Computed values

polar orthorhombic HfO2 (space group 29) with cation-site Cd at 3.12% and compensating O vacancies on 1.56% of the O sublattice, stress-free, single Hf31CdO63 special quasirandom structure, lowest-barrier path found without constraints for polarization reversal in 32 formula units
functional: r2SCAN
remark: not checked against measurements
energy barrier to polarisation reversal, ΔEb: 58.7 meV per formula unit

amorphous In-Ga mixed oxide with a molar In-to-Ga ratio of 1:1, O atom (bonded to 2 In and 2 Ga; to 1 In and 2 Ga without the defect; 3.62 Å from the defect) at an O vacancy (charge +2; the missing O was bonded to 2 In and 1 Ga; nearest metals In at 2.1 Å, Ga at 2.5 Å, In at 2.6 Å, In at 3.2 Å and In at 3.3 Å)
functional: r2SCAN
remark: such values missed their lab check; a learned potential made the glass; includes a lasting rearrangement of the glass; the sign means little, as η is near 1
¹⁷O NMR quadrupolar coupling parameter C_Q: 2.10 MHz
EFG asymmetry parameter η: 0.94

the gas-phase dissociative electron attachment e⁻ + GaMe(NHMe) → GaMe + NHMe⁻
functional: CCSD(T)//ωB97X-D3(BJ)
remark: not checked against measurements
thermochemical reaction threshold ΔE(0 K): 1.40 eV

amorphous In2O3, In atom (bonded to 5 O; 3.20 Å from the defect) at interstitial H (charge -1; as a hydroxyl; nearest metals In at 2.9 Å, In at 2.9 Å, In at 2.9 Å, In at 3.0 Å and In at 3.0 Å)
functional: HSE06 on r²SCAN geometries
remark: such values missed their lab check, which had only other elements; a learned potential made the glass; it may ionize in a larger cell; metals trap two of the electrons, and in HSE06 such forms are almost never as stable as charge +1; includes a lasting rearrangement of the glass
nuclear quadrupole interaction constant C_Q(¹¹⁵In): -146 MHz

reaction Mo(N(CH3)2)4* → Mo(N(CH3)2)3* + N(CH3)2* on Mo(111)
functional: harmonic transition-state theory on rev-vdW-DF2
remark: this method missed its lab check on barriers
200 °C forward rate constant, log10(k/s⁻¹): 12.4
300 °C forward rate constant, log10(k/s⁻¹): 12.4
400 °C forward rate constant, log10(k/s⁻¹): 12.5
log10 kb (s⁻¹ per site, unit coverages) at 300 °C: -15.5
log10 of the reactive uptake coefficient per gas-surface collision at T = 300 °C: 0.0

low-density amorphous InGaZnO4 (5.53 g/cm³), Zn atom (bonded to 4 O at 1.94 to 1.99 Å), quenched, defect-free, sample ID 8
functional: r2SCAN
remark: such values missed their lab check; a learned potential made the glass
⁶⁷Zn quadrupolar coupling constant C_Q: 10.7 MHz
EFG asymmetry parameter η: 0.53

quartz (SiO2) in P3221, trigonal, carbon–fluorine defect pair (C_O–F_i), charge +1, C1 symmetry, local vibrational mode: the 2nd highest of 2, an asymmetric Si-C-Si stretch, in a phonon gap
functional: HSE06 at r²SCAN's lattice
remark: its lab check passed, but had no case like this
harmonic wavenumber: 962 cm^-1

In2O3 (Ia-3) with Lu on 3.12% of the In sites (9.5×10²⁰ cm⁻³), periodic array of neutral dopants, site beside 6 O, at the undoped r2SCAN lattice, site symmetry 2, no spin-orbit coupling
functional: r2SCAN
remark: not checked against measurements; another form is close in energy, and other methods may prefer it
theoretical eigenvalue gap between occupied and empty bands of the doped system on the k-mesh used: 1.730 eV

gaseous CH3CH2CO2
functional: ωB97M-V//ωB97X-D3(BJ)
remark: not checked against measurements
AIE (cation rearranges): 6.92 eV

gaseous SiMeCl2, name: dichloro(methyl)silicon
functional: binary-encounter-Bethe (BEB) theory on Hartree-Fock orbitals with an ωB97M-V threshold
remark: not checked against measurements
total EI cross section (70 eV): 12.0 Å²
total EI cross section (100 eV): 11.4 Å²
total EI cross section (200 eV): 8.80 Å²
total EI cross section (500 eV): 5.02 Å²
total EI cross section (1000 eV): 3.00 Å²

conversion of adsorbed CHC and adsorbed oxygen into adsorbed C2 and adsorbed OH on Ir(111)
functional: harmonic transition-state theory on rev-vdW-DF2
remark: this method missed its lab check on barriers
log10 k_fwd (s⁻¹ per site, unit coverages) at 200 °C: -3.0
log10 k_fwd (s⁻¹ per site, unit coverages) at 300 °C: -0.1
log10 k_fwd (s⁻¹ per site, unit coverages) at 400 °C: 1.9
log10 kb (s⁻¹ per site, unit coverages) at 300 °C: 8.0

pristine Ru(0001), bis(2,4-dimethylpentadienyl)ruthenium adsorbed on a full inhibitor layer of acetic acid (bound by AcOH → C2H3O2* + ½ H2; 7.6 per nm²), less one molecule per cell,, cell footprint 1.57 nm²
functional: r²SCAN+rVV10
remark: not checked against measurements
E_ads of the molecule (negative = bound): -0.60 eV

supported Pd_6 cluster on a graphene sheet, unreacted on the surface
functional: r²SCAN+rVV10
remark: this method missed its lab check
energy of the heaped or upright form less the flat-lying form: -1.87 eV

gaseous VMe4, name: tetramethylvanadium
functional: ωB97M-V//ωB97X-D3(BJ)
change in cation energy upon geometry optimization from the neutral structure: -0.26 eV
anion energy change on optimisation from the neutral molecule's geometry: -0.41 eV

CH3N(CH3)CH2C(CH3)(O)O on the (111) surface of copper
functional: r²SCAN+rVV10//rev-vdW-DF2
remark: the same calculation in rev-vdW-DF2 missed its lab check
ΔEf [CH4(g)/NH3(g)/H2O(g)/H2(g) reference]: 4.89 eV

YAl3N4 in Cm, Co on Y's site, an ordered alloy
functional: r²SCAN with HSE06 band edges
remark: this method missed its lab check on levels
E_ZPL (hole capture, initial charge -1): 2.33 eV
E_rel (h⁺ capture at q = -1): 0.50 eV
average phonon energy ⟨ħω⟩ for hole trapping at a defect of charge -1: 80 meV
Huang–Rhys factor (lower bound) for hole capture in the -1 charge state: 6.2
classical energy barrier for hole capture by multiphonon emission at charge -1: 1.69 eV
emission linewidth at 300 K for hole capture by the -1 charge state: 0.49 eV

Ta in place of one Si atom 1.9 Å below the Si-terminated PtSi(011) surface, axes b < a < c
functional: RPBE on rescaled rev-vdW-DF2 geometries
remark: the same calculation in rev-vdW-DF2 missed its lab check on pure metals
substitutional formation energy E_form (Ta supplied by solid tantalum, Si removed to solid silicon): 1.67 eV
segregation energy ΔE_seg referenced to a like site 5.1 Å beneath the surface (negative values favour this site): -0.12 eV

polar orthorhombic Hf0.5Zr0.5O2 (space group 29) with cation-site Gd at 6.25% and compensating O vacancies on 1.56% of the O sublattice, 0 GPa, Hf15Zr15Gd2O63 quasirandom supercell, single configuration
functional: r2SCAN
orientationally averaged static dielectric constant, clamped cell: 23.8
static dielectric constant along the long a axis at fixed strain: 20.5
ε22^S (static): 25.2
low-frequency dielectric constant along [001], the polar axis, at constant strain: 25.7

Co at the coincidence interface of Ru(0001) with Si-terminated 3C-SiC(111), one solute atom per 0.76 nm², matched at 4:3 surface cells, rotated by 30°, SiC strained by 1.4% and 1.4%
functional: RPBE
remark: the same calculation in r2SCAN missed its lab check; an idealized interface, with no sites tried inside the SiC; includes a transfer of charge that parted faces wouldn't have
Rice-Wang embrittlement energy per solute atom, signed negative for embrittlers and positive for cohesion enhancers, solute ending up on the SiC fracture surface: 0.08 eV

dissociation of adsorbed NbBr4 into NbBr3* and Br* on Si-terminated NbSi2(10-12)
functional: harmonic transition-state theory on rev-vdW-DF2
remark: this method missed its lab check on barriers; the surface itself rearranges
log10 kb (s⁻¹ per site, unit coverages) at 300 °C: 6.1

amorphous In-Ga-Zn-O (In:Ga:Zn = 4:2:3), In atom (bonded to 5 O at 2.08 to 2.25 Å), quenched, defect-free, sample ID 5
functional: LAK on r²SCAN geometries
remark: such values missed their lab check, which had only other elements; a learned potential made the glass
nuclear quadrupole interaction constant C_Q(¹¹⁵In): 330 MHz

O–Ne pair (neutral atoms, isolated), spin-polarized (unrestricted), lowest state found
functional: scalar-relativistic r²SCAN
⟨S^2⟩ at 0.3 Å separation: 2.04
⟨S^2⟩ at 0.35 Å separation: 2.06
⟨S^2⟩ at 0.4 Å separation: 2.05
⟨S^2⟩ at 0.45 Å separation: 6.00
⟨S^2⟩ at 0.5 Å separation: 2.01
⟨S^2⟩ at 0.6 Å separation: 0.00

wurtzite GaN in P63mc, hexagonal, tin–vacancy defect pair (Sn_Ga–V_N), total magnetic moment 1 μB for q = +1 and 0 μB for q = 0
functional: r2SCAN
remark: such values missed their lab check
E(q = +1, Req of q = 0) − E(q = +1, Req of q = +1): 0.70 eV
HR factor, q = +1, starting at the q = 0 geometry: 34
effective mode energy in charge state +1, one-dimensional +1/0 configuration coordinate: 17 meV
E(q = 0, Req of q = +1) − E(q = 0, Req of q = 0): 0.63 eV
HR factor, q = 0, starting at the q = +1 geometry: 24
effective mode energy in charge state 0, one-dimensional +1/0 configuration coordinate: 21 meV

V_O + N near the interface of a-Al2O3 on a-InGaZnO4, at a depth of 0.2 Å in amorphous InGaZnO4 from interface 1
functional: HISS
remark: one site in one model; a lower structure may be missing; includes a wider rearrangement of the stack; not checked against measurements
energy change on passivation, atoms exchanged with N2 molecules, Fermi level at midgap of amorphous InGaZnO4 (negative if exothermic): 0.96 eV
reaction energy of passivation by NH3 with release of 3/2 H2, Fermi level at midgap of amorphous InGaZnO4 (negative = exothermic): 2.18 eV

O⁻ + WOBr⁺ ion-pair channel of gas-phase WO2Br under electron impact
functional: PBE0-D3(BJ)//ωB97X-D3(BJ)
remark: not checked against measurements
thermochemical reaction threshold ΔE(0 K): 13.95 eV

N on O's site in a stack of amorphous HfO2 and amorphous SiO2 between TiN(001) electrodes with 1.7 more O per nm², 2.1 Å from the electrode's outer plane at interface 2 (with the amorphous SiO2), at a site bonded to 1 Si + 1 Ti, 8.6×10¹³ per cm²
functional: r2SCAN
remark: one site in one model; not checked against measurements
formation energy at the Fermi energy of the electrode, using N2 and O2 molecules as chemical potential references: 3.81 eV

the reaction CCCCC* → CCC* + C2* on Rh(111)
functional: RPBE//rev-vdW-DF2
remark: not checked against measurements
ΔE_rxn (species adsorbed separately): 0.16 eV

the gas-phase reaction Cd(OiPr)2 → Cd(OiPr) + OiPr
functional: a collision-limit estimate on CCSD(T)//PBE0-D3(BJ)
remark: not checked against measurements
log10 of the upper limit to the high-pressure-limit rate constant (s⁻¹) at 200 °C: -13.4
log10 of the upper limit to the high-pressure-limit rate constant (s⁻¹) at 300 °C: -7.6
log10 of the upper limit to the high-pressure-limit rate constant (s⁻¹) at 400 °C: -3.5

H at the Σ11 (113) symmetric tilt boundary about [1-10] in fcc Al, interstitially segregated, 7.56 solute atoms per square nanometre
functional: r²SCAN + Landauer transport
remark: this method missed its lab check on pure metals' clean boundaries; may not be converged
added area-specific resistance vs. the undoped boundary: 0.091 fΩ m²
specific resistance: 0.438 fΩ m²
average electron reflection coefficient: 38.6 %
areal Landauer conductance: 0.8825 ×10¹⁵ S/m²

H–W pair (neutral atoms, isolated), lowest-energy state found, zero impact parameter, as a function of c.m. collision energy
functional: scalar-relativistic LDA
remark: not checked against measurements; lacks spin-orbit coupling, which matters here
minimum approach distance at an energy of 1 eV: 1.172 Å
minimum approach distance at an energy of 3 eV: 1.102 Å
minimum approach distance at an energy of 10 eV: 0.953 Å
minimum approach distance at an energy of 30 eV: 0.761 Å
minimum approach distance at an energy of 100 eV: 0.543 Å

F atom transfer from adsorbed SiF3 to the Si-terminated C54-TiSi2(111) surface, leaving SiF2*
functional: harmonic transition-state theory on r²SCAN+rVV10//rev-vdW-DF2
remark: the same calculation in rev-vdW-DF2 missed its lab check on barriers
200 °C forward rate constant, log10(k/s⁻¹): 7.1
300 °C forward rate constant, log10(k/s⁻¹): 8.0
400 °C forward rate constant, log10(k/s⁻¹): 8.7
log10 kb (s⁻¹ per site, unit coverages) at 300 °C: 12.6

Co(0001) with Al on 1/4 of the lattice sites of the first layer
functional: r²SCAN+rVV10
remark: the added element's arrangement is assumed
work function φ: 4.7 eV